Cu grain-boundary self-diffusion along the Σ9(221)[11̄0] symmetric tilt boundary of fcc Cu / PBEsol (remark: the same calculation in r2SCAN missed its lab check) / formation energy of the Cu vacancy 0.69 eV / formation energy of the Cu self-interstitial 0.99 eV